Calculated properties

Within r²SCAN, a C vacancy near the interface of SiO2 on the polar faces of 4H-SiC (1.3 Å into the 4H-SiC from interface 1, the Si face, (0001), of 4H-SiC against SiO2, at a site bonded to 4 Si) (remark: one site in one model; a metastable level in HSE06; includes a wider rearrangement of the stack; the same calculation in HSE06 missed its lab check) is found to have a 0/-1 trap level above the valence band edge of 4H-SiC of 2.36 eV.